Simulation summary

formula	space group	case	theory	average nearest-neighbour interatomic distance [Å]	film thickness measured between the outermost atomic centers [Å]	shortest interatomic distance [Å]
(100)-oriented lutetium nickel borocarbide surface	I4/mmm	3.4 Å thick layer	r²SCAN	1.797	1.995	1.473
(11$\bar{2}$0)-oriented MoSiC$_2$ surface	P3m1	7.7 Å thick layer	r²SCAN	1.888	6.492	1.799
Al3AsSb2	Imm2	(010) surface, 6.3 Å film	LDA	2.531	4.739	2.464
indium aluminum oxide InAlO$_3$	C2/m	(001)-oriented surface, 11.7 Å thick layer	PBE	1.852	10.67	1.761
Cd2SeTe	P3m1	(11-20) surface, 4.5 Å film	PBE	2.655	3.004	2.606
Nb2WCN2	Amm2	(010) surface, 4.4 Å film	PBEsol	2.091	2.845	2.019
gallium aluminum oxide GaAlO$_3$	R3c	(11$\bar{2}$0)-oriented surface, 9.8 Å thick layer	PBEsol	1.857	9.333	1.759
(100)-oriented Sr$_2$MgB$_2$O$_6$ surface	C2/m	7.9 Å thick layer	PBEsol	1.652	7.678	1.346
(001)-oriented MnP-type iridium monosilicide surface	-	12.5 Å thick layer	PBEsol	2.394	11.36	2.379
RuCoSi2	P4/mmm	(110) surface, 6.1 Å film	PBEsol	2.376	4.139	2.273
Ag3Al4	C2/m	(100) surface, 17.2 Å film	PBEsol	2.702	16.02	2.649
(001)-oriented zirconium digermanide surface	Cmcm	5.7 Å thick layer	PBEsol	2.633	3.920	2.506
L10 MnGa	P4/mmm	(110) surface, 7.7 Å film	PBE	2.625	6.077	2.592
(110)-oriented NaCl-type hafnium carbide surface	-	19.4 Å thick layer	LDA	2.246	17.68	2.152
Ta2VC3	Immm	(001) surface, 13.8 Å film	PBEsol	2.126	12.25	2.057
tantalum tungsten carbide Ta$_5$WC$_6$	Cmmm	(010)-oriented surface, 20.1 Å thick layer	PBE	2.184	18.07	2.068